DFT results

Q: What does r2SCAN+rVV10 give for a surface Al atom (bonded to 8 Ru and 6 Al; 2.1 Å below the surface's top heavy atom; one of 8 alike) of RuAl(110) (clean surface)?
A: The smallest bonded Al–Ru distance is 2.56 Å, the Al-Ru bond length (max) is 2.58 Å, the minimum bond distance r_min(Al–Al) is 2.96 Å and the longest Al–Al bond is 2.98 Å.